First-principles data

r2SCAN+rVV10 predicts that triclinic C13H12MnN8 (P-1, no. 2) has a me* of 22.00 m₀.

r2SCAN+rVV10 predicts that Ba2MgAs2 (Cmc21) has a volume per atom of 32 Å³ per atom.

DFT-r2SCAN gives Hf4As3P (P-3m1) an ε2^inter(0.5 eV) of 49, an ε2^inter(0.75 eV) of 40, an ε2^inter(1 eV) of 35, an ε2^inter(1.25 eV) of 29, an ε2^inter(1.5 eV) of 26 and an ε2^inter(2 eV) of 19.

DFT-r2SCAN predicts that hexagonal Ba3RhN3 (P63/m, no. 176) has an intraband plasma frequency of 1.85 eV, a √⟨v_F²⟩ of 2.44 ×10⁵ m/s, a ρλ of 42.2 ×10⁻¹⁶ Ω m², a smallest principal plasma frequency of 0.43 eV, a largest principal plasma frequency of 3.15 eV and a resistivity–mean free path product along the best axis of 15.2 ×10⁻¹⁶ Ω m².

DFT-r2SCAN predicts that orthorhombic SrMg2ZnF8 (Cmmm, no. 65) has an avg. Bader vol. (Sr) of 16.1 Å^3, an avg. Bader vol. (Mg) of 4.8 Å^3, an avg. Bader vol. (Zn) of 8.7 Å^3 and an avg. Bader vol. (F) of 15.1 Å^3.

DFT-r2SCAN predicts that Hf2MoB6 (P6/mmm) has an EFG Vzz (Hf) of 9.69 ×10²¹ V/m², a η of the EFG at Hf of 0.00, a size of the Hf NMR quadrupolar coupling CQ of 789 MHz, a highest nuclear quadrupole resonance frequency of hafnium of 169 MHz, an EFG Vzz (Mo) of 1.69 ×10²¹ V/m² and a η of the EFG at Mo of 0.00.

DFT-r2SCAN predicts that Zr3Ru4Sn (R-3m) has a per-atom electron population of the occupied Sn(5p) states of 2.8 and a centroid of the occupied Sn 5p PDOS (E_VBM = 0) of -4.13 eV.

DFT-r2SCAN gives orthorhombic CaZn10Al2 (Fmmm, no. 69) a width of the hyperbolic region of 0.00 eV and an interband ε2 averaged over 800–2500 nm of 74.

DFT-r2SCAN predicts that tetragonal V2ZnAl (P4/mmm, no. 123) has a bare intraband plasma frequency ħω_p of 3.55 eV, a lowest unscreened intraband plasma energy over electric-field directions of 3.26 eV, a lowest plasmon excitation energy of 16.95 eV, a total solar absorptance of an opaque surface of 48 %, a daylight transmission at 10 nm thickness of 17 % and a width of the hyperbolic region of 0.00 eV.

DFT-r2SCAN gives TiMo3As4 (Pm) a heat of formation of -0.5 eV/atom.

DFT-r2SCAN gives Mg3Ga11 (Immm) a heat of formation of 0.0 eV/atom.

DFT-r2SCAN gives Ni2Pt (Fmm2) a net magnetization of 0.63 T and a spin polarisation at the Fermi level of -72 %.

DFT-r2SCAN gives BaCdGe (P63/mmc) a per-atom electron population of the occupied Ge(4p) states of 4.2 and a germanium 4p band centre (filled states only, Fermi level at zero) of -1.76 eV.

DFT-r2SCAN predicts that rhombohedral La8RhIr4 (R-3m, no. 166) has a volume per atom of 31 Å³ per atom.

DFT-r2SCAN gives tetragonal GdCo9Si4 (I4/mcm, no. 140) a d ln M/d ln V of 0.53 and a bulk modulus (K) of 198 GPa.

r2SCAN+U+rVV10 predicts that NaLi2TiBr6 (P1) has an EFG Vzz (Na) of -0.09 ×10²¹ V/m², a η of the EFG at Na of 0.57, a size of the Na NMR quadrupolar coupling CQ of 0.227 MHz, a highest nuclear quadrupole resonance frequency of sodium of 0.120 MHz, an EFG Vzz (Ti) of 8.64 ×10²¹ V/m² and a η of the EFG at Ti of 0.08.